{"formula": "interstitial hydrogen near the interface between amorphous Al2O3 and bixbyite In2O3(001)", "case": "distance to interface 1 = 1.2 Å, in a-Al2O3, CN(O) = 1 at q = +1, CN(In) = 2 at q = -1", "xc": "hybrid DFT (HSE06)", "remark": "one site in one model; this method missed its lab check", "A_iso(1H) of the atom with the highest spin population, q = 0 [MHz]": 1035.3}